o-hafnium oxide [Pca21], oxygen vacancy (VO), charge -1, spin 1/2, on the O site with 4 Hf at a mean 2.18 Å, about C1 symmetry
functional: r2SCAN on HSE06 geometries
remark: the electron may be partly the host's own
summed spin population Σρ(Hf): 0.70 electrons
summed spin population Σρ(O): 0.30 electrons